Computed values

Compound  Theory  Remark  Calculated optical band gap (Tauc) [eV]  n at 633 nm
amorphous Al84Si16 oxide  r2SCAN with HSE06's shift  a learned potential made the glass  5.77  1.641